Simulation summary

Within DFT-PBE, Pt₄NaKSe₃S₃ (Cm) ((001)-plane biaxial strain: +1.6%, cell clamped out of plane) is found to have an E_strain of 3.520 meV/atom and a direction-averaged in-plane stress σip (positive for tension) of 1.623 GPa. A 2D form of Sn₃CdO₄ (in-plane uniaxial ε = -1%, ⊥ shortest lattice translation) was studied in HSE06@PBE, where its calculated bandgap equals 2.56 eV. Within DFT-PBE, MnMgSe₂ (I4₁/amd) is found to have a V/N of 20.5 Å^3/atom. Within HSE06@PBE, a 2D form of GeSSe (remark: doubtful) is found to have a CBM depth below vacuum of 5.27 eV.